First-principles data

According to transition-state theory on r²SCAN+rVV10, the reaction Ru(chd)(CO)3 → Ru(chd)(CO)2* + CO* (Ru(chd)(CO)3 = tricarbonyl(1,3-cyclohexadiene)ruthenium) at a full inhibitor layer of acetic acid (bound by AcOH → C2H3O2* + ½ H2; 6.7 per nm²), less one molecule per cell, on Cu(111) (clean surface) (1.48 nm² periodic slab, gas held at 10 Pa) (remark: not checked against measurements; an unconfirmed saddle; with estimated vibrations) has a k_B T² d ln k/dT for the reaction from the adsorbed state at 250 °C of 1.62 eV, a log10 of the prefactor of the reaction from the adsorbed state in s⁻¹ at 250 °C of 12.5, a log k (base 10, k in s⁻¹) for the surface reaction from the adsorbed state at 250 °C of -3.1, a lg(k_rev/s⁻¹), T = 250 °C of 3.9 and a log10 of the site-normalised forward rate (s⁻¹) at 250 °C, reverse step neglected of -11.6. According to transition-state theory on HSE06-D3(BJ)//r²SCAN+rVV10, the reaction O-H* + Hf(NMe2)4 → O-Hf(NMe2)3* + HNMe2 (Hf(NMe2)4 = tetrakis(dimethylamido)hafnium) at a full inhibitor layer of dichlorodimethylsilane (bound by SiMe2Cl2 + H* → SiC2H6Cl* + HCl; 3.3 per nm²), less one molecule per cell, on amorphous HfO2 surface with an OH density of 6.7 nm⁻² (1.19 nm² periodic slab, gas held at 10 Pa) (remark: not checked against measurements; one patch of a glass that a learned potential made; the top may be a constrained point on the way into the layer; with estimated vibrations) has a k_B T² d ln k/dT for the reaction from the adsorbed state at 250 °C of 0.49 eV, a log k (base 10, k in s⁻¹) for the surface reaction from the adsorbed state at 250 °C of 4.0, a lg(k_rev/s⁻¹), T = 250 °C of 7.2 and a log10 of the fraction of impinging molecules that react at 250 °C of -7.8. According to transition-state theory on rev-vdW-DF2//r²SCAN+rVV10, the reaction SiH3(NSi2H6) → SiH2(NSi2H6)* + H* at a full inhibitor layer of aniline (bound by aniline → C6H6N* + ½ H2; 4.5 per nm²) on bare TiN(100) (1.78 nm² cell, gas at 10 Pa) (remark: not checked against measurements; its electronic state is in doubt; with estimated vibrations) has a k_B T² d ln k/dT for the reaction from the adsorbed state at 250 °C of 1.74 eV and a log k (base 10, k in s⁻¹) for the surface reaction from the adsorbed state at 250 °C of -8.3. At the r²SCAN+rVV10 level, bis(cyclopentadienyl)dihydridomolybdenum adsorbed on a full inhibitor layer of butanethiol (bound by BuSH → C4H9S* + ½ H2; 6.1 per nm²) on bare W(110) (1.48 nm² cell) (remark: not checked against measurements) shows an adsorption energy for molecular (undissociated) adsorption, negative if favorable of -0.36 eV. At the transition-state theory on HSE06-D3(BJ)//r²SCAN+rVV10 level, the reaction MoF6 → MoF5* + F* (opening one of the surface's Si-N bonds) on β-Si3N4(0001) surface terminated with 6.0 Si-H and 6.0 NH groups per nm² (1.50 nm² periodic slab, gas held at 10 Pa) (remark: r2SCAN+rVV10 missed its lab check on sticking probabilities; includes a rearrangement of the surface; the adsorbed molecule has a nearly broken bond; the path was followed in a higher electronic state; the product can fall back, so it assumes a further step that takes 1 s; with estimated vibrations) shows a log10 of net reaction events per site per second at 150 °C, disregarding competing reactions of -38.1, a log10 of net reaction events per site per second at 250 °C, disregarding competing reactions of -28.7, a log10 of net reaction events per site per second at 350 °C, disregarding competing reactions of -23.6 and a log10 of net reaction events per site per second at 450 °C, disregarding competing reactions of -20.6. At the r²SCAN+rVV10 level, the reaction Ir(MeCp)(chd) → Ir(MeCp)* + chd (Ir(MeCp)(chd) = (1,3-cyclohexadiene)(methylcyclopentadienyl)iridium) on amorphous SiO2 surface with an OH density of 4.1 nm⁻² (1.45 nm² supercell) (remark: one patch of a glass that a learned potential made; the slab has a lower form) shows a q_B(reacting O, TS) from Bader charge analysis of -1.68 e and a q_B(reacting Ir, TS) from Bader charge analysis of 0.47 e. According to rev-vdW-DF2//r²SCAN+rVV10, tricarbonyl(trimethylenemethane)ruthenium adsorbed on a full inhibitor layer of CF3C2H4SH (bound by CF3C2H4SH → C3H4SF3* + ½ H2; 5.7 per nm²) on Ru(0001) (clean surface) (1.57 nm² supercell) (remark: not checked against measurements) has an adsorption energy for molecular (undissociated) adsorption, negative if favorable of -0.23 eV. According to transition-state theory on rev-vdW-DF2//r²SCAN+rVV10, the reaction O-H* + MoCl5 → O-MoCl4* + HCl at a full inhibitor layer of FC6H4NH2 (bound by FC6H4NH2 + OH* → C6H5NF* + H2O; 3.6 per nm²), less one molecule per cell, on amorphous Al2O3 surface with an OH density of 7.2 nm⁻² (1.11 nm² periodic slab, gas held at 10 Pa) (remark: not checked against measurements; one patch of a glass that a learned potential made; the slab has a lower form; with estimated vibrations) has a k_B T² d ln k/dT for the reaction from the adsorbed state at 400 °C of 0.56 eV, a log k (base 10, k in s⁻¹) for the surface reaction from the adsorbed state at 400 °C of 10.3 and a log10 of the fraction of impinging molecules that react at 400 °C of -3.1.